| Formula | Symmetry | Case | Method | Remark | Result |
|---|---|---|---|---|---|
| tantalum heminitride (Ta₂N) | P3̄1m | Ni hopping between interstitial positions | HSE06 on r2SCAN geometries | not checked against measurements; a hybrid on so coarse a k-mesh is unreliable in a metal | migration barrier within the (001) plane 2.10 eV |
| amorphous oxide of In and Zn in the atomic ratio 1:3 | - | O atom (bonded to 1 In and 3 Zn; 3.06 Å from the defect) at an O vacancy (charge 0; the missing O was bonded to 3 In and 1 Zn; nearest metals In at 2.0 Å, In at 2.0 Å, In at 2.7 Å, Zn at 2.7 Å and Zn at 2.9 Å) | DFT (r2SCAN) | not checked against measurements; a learned potential made the glass; it may ionize in a larger cell; with the core hole its sign may differ | initial-state ΔBE(O 1s) vs. the O mean in the defect-free film -0.29 eV; O 1s binding energy shift without final-state effects, relative to the same atom in the absence of the defect 0.07 eV |
| H at an interstitial site in amorphous In-Zn oxide (In:Zn = 1:2 at. ratio) | - | charge +1, as a hydroxyl whose O is bonded to Zn at 2.07 Å, Zn at 2.13 Å, In at 2.36 Å, with the next O 1.97 Å from H | DFT (r2SCAN) | a learned potential made the glass; this method's wavenumbers just missed their lab check | harmonic O-H stretching frequency 3652 cm⁻¹; length of the O–H bond 0.968 angstrom; Bader atomic charge of H 0.57 e |
| tungsten monocarbide (WC) | P6̄m2 | free-standing (0001) slab, 4.12 nm thick,, 29 atomic layers, both faces W-terminated | RPBE on rescaled r2SCAN geometries | - | density of states at the Fermi level 0.163 states/(eV atom) |